First-principles data

* amorphous gallium zinc oxide with an atomic Ga:Zn ratio of 5:1, O atom (neighbours Ga at 1.89 Å (which has 5 O), Ga at 2.00 Å (5 O), Zn at 2.06 Å (5 O), Ga at 2.07 Å (5 O); 3.49 Å from the defect) at interstitial H (charge -1; as H on metal; nearest metals Ga at 1.6 Å, Ga at 2.7 Å, Ga at 3.2 Å, Ga at 3.2 Å and Zn at 3.4 Å): r2SCAN (remark: such values missed their lab check; a learned potential made the glass; usually not the lowest form at this charge; includes a lasting rearrangement of the glass) electric quadrupole coupling constant C_Q of the O-17 nucleus 3.03 MHz, asymmetry parameter η of the electric field gradient tensor 0.26
* amorphous In-Ga-Zn oxide (In:Ga:Zn = 1:4:1), O atom (bonded to 3 Ga; 3.12 Å from the defect) at an O vacancy (charge 0; the missing O was bonded to 1 In and 3 Ga; nearest metals Ga at 1.5 Å, Ga at 2.0 Å, Ga at 2.4 Å, In at 2.5 Å and Ga at 3.2 Å): LAK on r2SCAN geometries (remark: such values missed their lab check; a learned potential made the glass) electric quadrupole coupling constant C_Q of the O-17 nucleus 4.31 MHz